Calculated properties

| compound | symmetry | system | theory | result |
|---|---|---|---|---|
| Pd7Fe2 | #12 | (311) surface plane | RPBE | adsorption energy of atomic oxygen at the GGA-RPBE level 0.36 eV |
| Mo3Te3S | #148 | (10-11) surface plane | r²SCAN | r2SCAN energy change on adsorption of H2 without dissociation -0.42 eV |